Simulation summary

At the the study of a defect (r2SCAN+rVV10, against HSE06's band edges) level, Ag substituting for Cd (Ag(Cd)) in ordered Mg0.5Cd0.5SnAs2 (space group I-4) shows a defect formation enthalpy at mid-gap E_F under the growth conditions most favourable to the defect of 0.74 eV and a mid-gap defect formation energy minimised over sites and allowed chemical potentials of 0.74 eV.
According to r2SCAN meta-GGA, GaAlSb2 (space group P-4m2) has a rigidity modulus of 33 GPa and a modulus of elasticity in tension of 83 GPa.
At the the study of adsorption in the RPA (on RPBE's orbitals and structures) level, the (20-1) ZnAu2Ag2 surface (space group C2/c) shows a RPA energy of CO bound to a single surface atom minus that at its lowest-energy other site of -0.37 eV.
According to r2SCAN meta-GGA, Y4C3 (space group I-43d) has a volumetric mass density of 5.32 g/cm^3, a ΔE vs. competing phases of 52 meV atom⁻¹ and an energy of cohesion of 6.01 eV atom⁻¹.
At the r2SCAN meta-GGA level, LiMgAlH6 (space group P321) shows a single-particle level of the hole polaron measured from the VBM of 2.04 eV and a self-trapped hole (STH) binding energy of 0.516 eV.
According to r2SCAN meta-GGA, the (301) surface of Ta8Rh (space group I4/mmm) has a surface energy σ of 2.66 J/m2.
At the r2SCAN meta-GGA level, ScNiGa5 (space group P4/mmm) shows an E_form of -0.47 eV atom⁻¹.
At the r2SCAN meta-GGA level, the (001) Sn2Zr surface (space group Fddd) shows a work function of 3.98 eV.